First-principles data

rhombohedral SiHS [R3̄]
functional: DFT (r2SCAN)
E_f: -0.35 eV per atom

monoclinic CsFe₂O₃(OH) [P2₁]
functional: DFT (PBE)
E_f: -1.35 eV per atom

Li5NS [P4/mmm]
functional: r2SCAN+rVV10
E_f: -0.89 eV per atom

monoclinic Li₄ZrTiO₆ [P2/c]
functional: DFT (r2SCAN)
E_f: -2.90 eV per atom